At the DFT (r2SCAN) level, ordered Fe3Ga0.5Al0.5 (No. 123) (remark: metallic, and in good metals electrons carry most of the heat) shows a bulk over shear modulus of 3.29, a longitudinal sound speed of 5.72 km/s, a transverse sound speed of 2.66 km/s, a mean sound speed of 2.99 km/s, a Debye temperature of 389 K and a minimum lattice thermal conductivity of 1.2 W/(m K).